cinnabar (HgS), (10$\bar{1}$0) plane strained biaxially by -1.5% by GW (G0W0 from PBE) => computed energy band gap 1.87 eV; vs lab value: unstrained HgS (α (cinnabar, hexagonal), P3121): band gap 2.0 eV